First-principles data

crystal, case, functional, remark, (0/-1) charge transition level above the VBM of 4H-SiC [eV]
O_i near the SiO2/4H-SiC(0001) and (000-1) interfaces (structure model 3), "SiO2/4H-SiC(0001) Si-face interface 1, 1.0 Å into the amorphous SiO2, neighbours 2 Si at q = 0 and 2 Si at q = -2", r²SCAN, one site in one model; one charge is only metastable; its rebonding leaves an atom further out short of a bond; the defect moves or rebonds away from this site; the same calculation in HSE06 missed its lab check, 3.65